Computed values

compound & space group & case & theory & remark & result \\
\hline
Cu7Zn & #225 & - & r²SCAN+D3(BJ) & - & electronic density of states near the Fermi level (within about 0.4 eV) 0.273 states/eV per atom \\
YCuP & - & (11-20) thin film, ≈8-Å-thick layer with the outermost Cu substituted by Ag, indices in the ordered crystal's lattice basis & hybrid DFT (HSE06) & - & vacuum work function 4.24 eV \\
Rh3NiGa2 & #123 & Ge substituting for Ga (Ge_Ga), 1 out of 8 & rev-vdW-DF2 & - & electronic density of states near the Fermi level (within about 0.4 eV) 0.838 states/eV per atom; near-EF spin polarization -36.62 %; cell spin magnetic moment 5.348 μ_B; highest spin magnetic moment among all atomic sites 0.750 μ_B \\
AgZn2GaS4 & #121 & - & DFT (PBEsol) & - & Debye temperature from elastic constants 308.2 K \\
NbS & #156 & Hf substituting for Nb (Hf_Nb), 1 out of 18 & hybrid DFT (HSE06) & - & ΔE_sub -1.03 eV \\
BeCu2Cl4 & #121 & neutral vacancy on the Cu sublattice (V_Cu), calculated in a cell of 35 atoms & r²SCAN+D3(BJ)-ATM & - & calculated largest energy gap near the Fermi level 3.084 eV; calculated energy separation between the highest filled and lowest empty states 0.000 eV \\
Zr2Ni2GeSb & #43 & Hf substituting for Zr (Hf_Zr), 1 out of 8 & BEEF-vdW & doubtful: it includes the strain energy of another functional's geometry & ΔE_sub 0.23 eV \\
LaRhGa3 & #107 & (100) face, film thickness 6.4 Å & DFT (PBEsol) & - & surface energy 1.28 J/m^2 \\
rock-salt SnSe & Fm-3m & Co substituting for Sn, 6.25% Co & DFT-LDA & doubtful & cell spin magnetic moment 2.998 μ_B \\
BeCd2SeTe2 & #44 & - & DFT (PBEsol) & doubtful & ε∞ (isotropic average) 8.437; isotropically averaged refractive index n(λ → ∞) 2.905 \\
SnTe2 & #205 & (110) face, film thickness 7.9 Å & vdW-DF3-opt2 & doubtful: it includes the strain energy of another functional's geometry & surface energy 0.31 J/m^2 \\
NbIr & Pmma & Ru substituting for Nb (site 2 of 2), 1 in 12 & r²SCAN+rVV10 & - & electronic density of states near the Fermi level (within about 0.4 eV) 0.737 states/eV per atom \\
ZnWN2 & #186 & - & DFT (r2SCAN) & - & unit-cell edge length a 2.923 Å; cell length c 11.48 Å \\
MoPd6Zn & #123 & - & r²SCAN+SOC & - & electronic density of states near the Fermi level (within about 0.4 eV) 0.571 states/eV per atom \\
CoO8Cl2 & #148 & 2D form, 1L & HISS & - & calculated band gap 6.49 eV \\
Ti2NiAs & #11 & - & DFT (r2SCAN) & - & calculated band gap 0.00 eV \\